Simulation summary

Calculations on the reaction [C2H3O2]* + AlMe2(OiPr) → Me* + [C2H3O2]AlMe(OiPr) (AlMe2(OiPr) = isopropoxodimethylaluminium) at a full inhibitor layer of acetic acid (bound by AcOH + OH* → C2H3O2* + H2O; 3.4 per nm²) on a-SiO2 with a surface OH coverage of 4.1 per nm² (A = 1.45 nm² per cell) with r2SCAN+rVV10 (remark: an unconfirmed saddle; one patch of a glass that a learned potential made; the slab has a lower form) yield a Bader charge of the reacting Si atom at the transition state of 3.28 e, a Bader charge of the reacting O atom at the transition state of -1.42 e, a Bader charge of the reacting Al atom at the transition state of 2.48 e and a Bader charge of the reacting C atom at the transition state of -0.73 e. With r2SCAN+rVV10, we obtain for the reaction SiH3CH3(g) → SiH2CH3* + H* (dissociative adsorption) at two neighbouring top atoms (bare C and bare C) on otherwise H-covered 4H-SiC(000-1) (0.98 nm² cell) (remark: its electronic state is in doubt) a Bader charge of the reacting Si atom at the transition state of 2.67 e and a Bader charge of the reacting H atom at the transition state of -0.53 e. With r2SCAN+rVV10, we obtain for the reaction [C2F3O2]* + HfCl4 → Cl* + [C2F3O2]HfCl3 at a full inhibitor layer of CF3COOH (bound by CF3COOH + NH2* → C2O2F3* + NH3; 3.4 per nm²), less one molecule per cell, on a-Si3N4 with an areal density of 4.3 per nm² for NH2 and 4.3 per nm² for NH (A = 1.16 nm² per cell) (remark: one patch of a glass that a learned potential made; the slab has a lower form) a Bader charge of the reacting Si atom at the transition state of 3.05 e, a Bader charge of the reacting O atom at the transition state of -1.31 e, a Bader charge of the reacting Hf atom at the transition state of 2.49 e and a Bader charge of the reacting Cl atom at the transition state of -0.68 e. Calculations on the reaction O-[C3H9Si]* + MoO2Cl2 → O-MoOCl2(O[C3H9Si])* at a full inhibitor layer of chlorotrimethylsilane (bound by SiMe3Cl + H* → SiC3H9* + HCl; 2.7 per nm²) on a-Al2O3 with a surface OH coverage of 7.2 per nm² (A = 1.11 nm² per cell) with r2SCAN+rVV10 (remark: one patch of a glass that a learned potential made; the slab has a lower form) yield a Bader charge of the reacting Si atom at the transition state of 3.02 e and a Bader charge of the reacting Mo atom at the transition state of 2.56 e. Calculations on the reaction AcOH → C2H3O2* + H* (by C-H scission; AcOH = acetic acid) on bare C54-TiSi2(001) (1.57 nm² cell) with r2SCAN+rVV10 (remark: the slab has a lower form) yield a Bader charge of the reacting Si atom at the transition state of -0.27 e, a Bader charge of the reacting C atom at the transition state of -0.05 e and a Bader charge of the reacting H atom at the transition state of -0.26 e. With r2SCAN+rVV10, we obtain for the reaction RuO4 → RuO3* + O* on bare NiSi(010), in the setting Pnma, whose b is the shortest axis (1.13 nm² cell) (remark: a structure isn't fully relaxed; other bonds change too; the slab has a lower form) a Bader charge of the reacting Si atom at the transition state of 2.04 e, a Bader charge of the reacting Ru atom at the transition state of 0.43 e and a Bader charge of the reacting O atom at the transition state of -1.42 e.